Computed values

RPBE//rev-vdW-DF2 run on reaction Ru(hfac)2(CO)2* + O* → Ru(CF3C(O)CC(CF3)O)(hfac)(CO)2* + OH* on Ru(0001) precovered with 5.0 O per nm², 1.59 nm² cell, hfac: hexafluoroacetylacetonate (remark: the clean surface's cell may differ in width) finished: transition-state energy relative to that on the clean surface, both referenced to the gas phase = 1.50 eV